graphene-supported single Pb adatom
functional: r2SCAN+rVV10
shortest distance to an C atom at the transition state of the lowest-barrier hop: 2.94 Å
height above the topmost atom of the clean surface at the saddle point of the lowest-barrier hop: 2.90 Å
Bader charge at the transition state for the most favourable hop: 0.14 e
absolute Hirshfeld spin moment of the adatom at the saddle point of the easiest hop: 1.61 Bohr magnetons

individual Ge atom on an uncovered TiC(100) substrate
functional: r2SCAN+rVV10
shortest distance to an C atom at the transition state of the lowest-barrier hop: 2.00 Å
height above the topmost atom of the clean surface at the saddle point of the lowest-barrier hop: 1.87 Å
Bader charge at the transition state for the most favourable hop: 0.26 e
absolute Hirshfeld spin moment of the adatom at the saddle point of the easiest hop: 0.28 Bohr magnetons